Computed values

- α-iron trifluoride: DFT-HSE06 formation energy -2.69 eV/atom; vs lab value: formation enthalpy = -1042 kJ/mol (trigonal)
- As2 Rb2 W1 (space group Ibam, No. 72): DFT-r2SCAN formation energy -0.40 eV/atom